HfV (P-6m2, no. 187)
functional: DFT-PBEsol
density of states within about 0.2 eV of the Fermi level: 1.422 states/eV per atom
mean Fermi velocity: 2.406 10⁵ m/s
spin polarisation near the Fermi level: 45.43 %
largest spin moment on one atom: 0.916 μB

In2AsSb (P3m1), at 4.5 GPa
functional: DFT-r2SCAN
lowest optical phonon at the zone centre (negative if imaginary): 26.39 cm⁻¹